charge-compensated La/Si co-doped polar orthorhombic HfO2 (Pca2_1) with La on 12.5% and Si on 6.25% of cation sites and vacancies on 3.12% of O sites (zero pressure, one Hf26La4Si2O62 SQS) was studied in r²SCAN, where its ⟨ε^S⟩, static relative permittivity equals 24.2, its static dielectric constant along the long a axis at fixed strain equals 22.0, its clamped static relative permittivity along b equals 25.9 and its κ along the polar axis c (static, fixed strain) equals 24.9.
Within r2SCAN+rVV10, the etch step (*Si)2(*SiH)Si• + XeF2(g) → (*Si)2(*SiH)SiF + XeF(g) (the dangling bond taking F from XeF2) on Si(100)-(2×1):H with one H per dimer atom (simulation cell of 1.18 nm²) (remark: not checked against measurements; other bonds change too) is found to have a net energy change from isolated reactants to isolated products of -3.27 eV, an energy change on forming the adsorbed products from the separated reactants of -6.31 eV and an E_des of the gaseous product of 3.04 eV.
Within RPBE//rev-vdW-DF2, CH3 adsorbed on Ir(111) with a precoverage of 7.8 CO nm⁻² (in-plane cell area 1.03 nm²) (remark: the same calculation in rev-vdW-DF2 missed its lab check on clean surfaces; the layer rearranges into a higher form than its reference, and a lower one may exist) is found to have a ΔE_ads (negative for stable adsorption) of -0.91 eV and an E_ads − E_ads(clean surface), positive if weaker of 0.78 eV.
Within r²SCAN, the recoil ejection of HfF from the surface of hydroxylated monoclinic HfO2(001), with 7.6 bridging OH per nm², then modified (OH replaced by F: 5.7 per nm²) (outward-normal kick to the whole HfF group incl. shared ligands, 4 Hf-O, 1 Hf-F and 1 F-Hf bonds to the surface, Hf 1.16 Å below the highest atom, 1.06 nm² cell, 0 K) is found to have a pre-recoil average Bader net charge of the fluorine atoms bonded to it of -0.76 e, a pre-recoil average Bader net charge of the hafnium atoms bonded to it of 2.65 e and a pre-recoil average Bader net charge of the oxygen atoms bonded to it of -1.29 e.